DFT results

Compound; Case; Theory; Remark; Shortest O-C distance from the solute [Å]; Shortest O-Cu distance from the solute [Å]; net Bader charge of the O solute [e]; Hirshfeld-partitioned magnetic moment of solute O [μ_B]; Voronoi cell volume of the O solute [Å3]
O at the coincidence-site interface formed by Cu(111) and 3C-SiC(-1-1-1) with C termination; ground-state solute site, one solute per 0.72 nm² of interface, lattice-matched at 13:9 surface cells with a 13.9° twist, SiC strained by -1.4% and -1.4%; r2SCAN; an idealized interface, with no sites tried inside the SiC; 1.45; 1.97; -1.06; 0.00; 11.0